Computed values

gaseous PCl2(hmds)⁺ (doublet, cation of: (bis(trimethylsilyl)amino)dichlorophosphine) was studied in ωB97X-D3(BJ), where its maximum Hirshfeld atomic spin population for Cl equals 0.16 and its Hirshfeld spin population on the bis(trimethylsilyl)amido ligand equals 0.20.